First-principles data

Crystal, Space group, Functional, Result
monoclinic Ta2Se3, C2/m, r²SCAN, resistivity times mean free path along worst axis 84.8 ×10⁻¹⁶ Ω m²; spin polarisation of current 3 %
tetragonal K8BaTe6, I-42m, r²SCAN+rVV10, resistivity times mean free path along worst axis 263 ×10⁻¹⁶ Ω m²
hexagonal Ni6ZnGe, P-6m2, r²SCAN, resistivity times mean free path along worst axis 25.4 ×10⁻¹⁶ Ω m²
monoclinic YScZr2P4, P2/m, r²SCAN, resistivity times mean free path along worst axis 15.6 ×10⁻¹⁶ Ω m²
orthorhombic Sr3CaAs2N, Immm, r²SCAN+rVV10, resistivity times mean free path along worst axis 124 ×10⁻¹⁶ Ω m²
orthorhombic PuPd5, Cmmm, r²SCAN, resistivity times mean free path along worst axis 24.6 ×10⁻¹⁶ Ω m²; spin polarisation of current -39 %
orthorhombic Cu3MnTe2S2, Cmm2, r²SCAN, resistivity times mean free path along worst axis 61.9 ×10⁻¹⁶ Ω m²; spin polarisation of current 86 %
tetragonal Y5Ir4Cu, P4/mmm, r²SCAN, resistivity times mean free path along worst axis 25.2 ×10⁻¹⁶ Ω m²
monoclinic ScPd8Cu2, C2/m, r²SCAN, resistivity times mean free path along worst axis 23.1 ×10⁻¹⁶ Ω m²
CaAu6Sn, P-1, r²SCAN, resistivity times mean free path along worst axis 20.8 ×10⁻¹⁶ Ω m²
orthorhombic ScZrIn2, Cmmm, r²SCAN, resistivity times mean free path along worst axis 44.6 ×10⁻¹⁶ Ω m²
monoclinic In15SnO24, C2, r²SCAN, resistivity times mean free path along worst axis 83.0 ×10⁻¹⁶ Ω m²
hexagonal Hf6IrAl2, P-62m, r²SCAN, resistivity times mean free path along worst axis 28.0 ×10⁻¹⁶ Ω m²
monoclinic La2Pt6As, C2/m, r²SCAN, resistivity times mean free path along worst axis 28.6 ×10⁻¹⁶ Ω m²
tetragonal ScNi2IrB, P4/mmm, r²SCAN, resistivity times mean free path along worst axis 16.5 ×10⁻¹⁶ Ω m²
monoclinic AgAuTe2S2, P2/c, r²SCAN+rVV10, resistivity times mean free path along worst axis 509 ×10⁻¹⁶ Ω m²